Simulation summary

Ti4PdZn in P4/mmm / r2SCAN meta-GGA / superconducting energy gap 0.056 meV / London penetration length 65 nm / coherence length ξ 880 nm / electronic specific heat coefficient γ including electron-phonon enhancement 14 mJ/(K² mol of formula units) / spin-summed Fermi-level DOS 0.72 per eV per atom / ωp 3.6 eV
HfZr5 in P6/mmm / r2SCAN meta-GGA / superconducting energy gap 0.11 meV / London penetration length 63 nm / coherence length ξ 560 nm / electronic specific heat coefficient γ including electron-phonon enhancement 15 mJ/(K² mol of formula units) / spin-summed Fermi-level DOS 0.70 per eV per atom / ωp 3.8 eV
LuPtIn in P-62m / r2SCAN meta-GGA / superconducting energy gap 0.12 meV / London penetration length 58 nm / coherence length ξ 500 nm / electronic specific heat coefficient γ including electron-phonon enhancement 7.2 mJ/(K² mol of formula units) / spin-summed Fermi-level DOS 0.67 per eV per atom / ωp 4.2 eV
Ta4NbW in P4/mmm / r2SCAN meta-GGA / superconducting energy gap 0.83 meV / relative width of the superconducting gap distribution 38 % / London penetration length 37 nm / coherence length ξ 82 nm / electronic specific heat coefficient γ including electron-phonon enhancement 26 mJ/(K² mol of formula units) / spin-summed Fermi-level DOS 1.04 per eV per atom